Computed values

Q: What does transition-state theory on optB88-vdW//r²SCAN+rVV10 give for tricarbonyl(trimethylenemethane)ruthenium adsorbed on a full inhibitor layer of hexafluoroacetylacetone (enol) (bound by Hhfac → C5HO2F6* + ½ H2; 2.7 per nm²) on clean (111) surface of copper (1.48 nm² cell) (remark: not checked against measurements; with estimated vibrations)?
A: The log10 of the rate constant of molecular desorption in s⁻¹ (150 °C) is 12.6.

Task: estimate the HSE06 (partly with r²SCAN force constants) + T-matrix and Boltzmann transport result for a Zn_{i} center in cubic boron monoarsenide (charge +2, no free-carrier scattering, 1e20 defects/cm³) (remark: the same calculation in r2SCAN missed its lab check on dopants that give free carriers).
Answer: lattice thermal conductivity at 300 K (free paths limited by boundaries to 20 nm) 16.9 W/(m K), lattice thermal conductivity at 300 K (free paths limited by boundaries to 100 nm) 39.0 W/(m K) and lattice thermal conductivity at 300 K (free paths limited by boundaries to 1000 nm) 71.9 W/(m K)

Q: What does r²SCAN+rVV10 give for a C atom (in CH3In; bonded to 3 H and In) of reacted InMe3 (split into CH3In (on Ir) and 2 × CH3 (on Ir)) on Ir(111) surface with a 1/4 ML (2×2) oxygen overlayer in fcc hollow sites (coverage 0.98 per nm²) (remark: other products may be lower)?
A: The bond length C-H is 1.09 Å, the bond length C-In is 2.13 Å and the height above the adsorbate-free surface's top heavy atom is 3.1 Å.

Task: estimate the r2SCAN meta-GGA result for an O atom (bonded to 1 In, 1 Ga and 1 Zn; 3.51 Å from the defect) at an O vacancy holding one H (charge -1; as H on metal; the missing O was bonded to 3 In; nearest metals In at 1.9 Å, In at 2.0 Å, In at 2.2 Å, Zn at 3.0 Å and In at 3.1 Å) in InGaZnO4 with an amorphous structure (remark: such values missed their lab check; a learned potential made the glass; it may ionize in a larger cell; metals trap two of the electrons, and in HSE06 such forms are almost never as stable as charge +1).
Answer: quadrupole coupling C_Q of ¹⁷O 4.53 MHz and field-gradient asymmetry η 0.84

Task: estimate the r²SCAN on r²SCAN+rVV10 geometries result for a surface Al atom (bonded to 3 O and H; 0.4 Å above the adsorbate-free surface's top heavy atom) beside intact adsorbed SiH2I2 on pristine (0001) facet of α-phase Al2O3 (coverage 0.73 per nm²) (remark: at best metastable, as a reacted form is lower).
Answer: Bader charge of Al (ground state) 2.44 e and Bader charge of Al (with the core hole, counting its charge) 2.79 e

Task: estimate the r2SCAN meta-GGA result for an O atom (bonded to 3 In and 1 Ga; to 2 In and 1 Ga without the defect; 3.57 Å from the defect) at an O vacancy (charge +2; the missing O was bonded to 1 In and 2 Ga; nearest metals Ga at 1.8 Å, Ga at 2.2 Å, In at 2.7 Å, Ga at 3.5 Å and Ga at 3.5 Å) in a-InGaO (In:Ga = 1:2) (remark: not checked against measurements; a learned potential made the glass; includes a lasting rearrangement of the glass; without the cell's charged background, about 0.2 eV higher per unit of positive charge; with the core hole its sign may differ).
Answer: initial-state O 1s binding-energy shift (relative to its element's mean in the defect-free film) -0.06 eV and initial-state O 1s binding-energy shift (relative to the same atom without the defect) -0.18 eV

Q: What does rev-vdW-DF2//r²SCAN+rVV10 give for the reaction [C6H5N]H* + Ta(NtBu)(NMe2)3 → [C6H5N]Ta(NtBu)(NMe2)2* + HNMe2 (Ta(NtBu)(NMe2)3 = (tert-butylimido)tris(dimethylamido)tantalum) at a full inhibitor layer of aniline (bound by aniline → C6H6N* + ½ H2; 1.9 per nm²) on clean (0001) surface of ruthenium (1.57 nm² cell) (remark: not checked against measurements)?
A: The transition-state energy (relative to the separated reactants) is -0.11 eV, the activation barrier (from the adsorbed state) is 0.83 eV, the reaction energy (from the separated reactants to the adsorbed products) is -0.86 eV and the reaction energy (from the separated reactants to the separated products) is -0.72 eV.

Q: What does r²SCAN+rVV10 give for a gain peak (mostly the antisymmetric Ge-H stretch of GeH3 bonded to Ge) in the infrared difference spectrum (after less before, reacting groups only, field normal to the surface, 20 cm-1 line width) of the step Ge2H6(g) → GeH3* + GeH3* (at neighbouring atoms of two dimers in one row (bare Ge and bare Ge)) on Si(001)-(2×1) slab with the remaining surface sites passivated by hydrogen (2.4 nm² cell) (remark: not checked against measurements; this method's intensities are noisy on Si and Ge, and weak ones by twofold or more; the product may have lower forms)?
A: The infrared intensity gained (per cell, as that of one line of the same height) is 28 km/mol.

Task: estimate the r²SCAN-D4//ωB97X-D3(BJ) result for gaseous Si(SiCl3)Cl (name: chloro(trichlorosilyl)silicon) (remark: this method's mean absolute error is over its lab check's limit).
Answer: vertical ionization energy 8.68 eV

Task: estimate the LAK on r²SCAN geometries result for an O atom (bonded to 2 In and 1 Zn; 3.25 Å from the defect) at an O vacancy holding one H (charge -1; as H on metal; the missing O was bonded to 2 In and 1 Ga; nearest metals In at 1.9 Å, Ga at 2.1 Å, In at 2.3 Å, Zn at 2.7 Å and Zn at 3.2 Å) in amorphous In-Ga-Zn-O (In:Ga:Zn = 2:1:1) (remark: such values missed their lab check; a learned potential made the glass; it may ionize in a larger cell; metals trap two of the electrons, and in HSE06 such forms are almost never as stable as charge +1).
Answer: quadrupole coupling C_Q of ¹⁷O -4.89 MHz

Q: What does r²SCAN on r²SCAN+rVV10 geometries give for the adsorbed product of the step O-H* + Hf(MeCp)2Me(OMe) → O-Hf(MeCp)2(OMe)* + CH4 on monoclinic HfO2(-111) hydroxylated to 2.3 bridged and 2.3 terminal OH groups/nm² (coverage 0.76 per nm²) (remark: the product may have lower forms)?
A: The shift of the vacuum level by the adsorbate (relative to the adsorbate-free surface) is -0.89 eV.

Task: estimate the HSE06 on r²SCAN geometries result for a Zn atom (neighbours O at 1.90, 1.90 and 2.07 Å; nearest metal In at 2.89 Å; 2.14 Å from the defect) at an O vacancy (charge +1; the missing O was bonded to 1 In, 1 Ga and 1 Zn; nearest metals In at 1.5 Å, Zn at 2.1 Å, Zn at 2.8 Å, Ga at 3.2 Å and Ga at 3.4 Å) in amorphous In-Ga-Zn-O (In:Ga:Zn = 4:2:3) (remark: a learned potential made the glass; this form is never the stable one in HSE06).
Answer: net s spin on the atom (in its PAW sphere) 0.013 electrons, net p spin on the atom (in its PAW sphere) 0.020 electrons and net d spin on the atom (in its PAW sphere) 0.009 electrons

Task: estimate the r²SCAN-D4//ωB97X-D3(BJ) result for the gas-phase ion-pair formation e⁻ + LaCl2(SMe) → LaCl(SMe)⁺ + Cl⁻ + e⁻ (remark: not checked against measurements).
Answer: thermochemical threshold energy at 0 K 7.25 eV

Task: estimate the RPBE on rescaled r²SCAN geometries result for cubic PtAl (#198) (remark: not checked against measurements).
Answer: bulk ballistic conductance per area at 300 K (along [110]) 0.226 ×10¹⁵ S/m²

Q: What does ωB97M-V//ωB97X-D3(BJ) give for the gas-phase dissociation SnOI2⁻ → SnI2 + O⁻ (remark: not checked against measurements)?
A: The dissociation energy at 0 K is 4.03 eV.

Q: What does binary-encounter-Bethe (BEB) theory on Hartree-Fock orbitals with an ωB97M-V threshold give for gaseous SiCl3(NHtBu) (name: (tert-butylamino)trichlorosilane) (remark: not checked against measurements)?
A: The total electron-impact ionization cross section at 70 eV is 23.5 Å², the total electron-impact ionization cross section at 100 eV is 22.9 Å², the total electron-impact ionization cross section at 200 eV is 18.1 Å², the total electron-impact ionization cross section at 500 eV is 10.5 Å² and the total electron-impact ionization cross section at 1000 eV is 6.35 Å².